According to r2SCAN+D4, La3LuO6 (Cm) (remark: doubtful: the cell and its end members may not have kept one structure) has an energy of mixing from Lu2O3 and La2O3 in the P-3m1 structure of 33.43 meV/atom.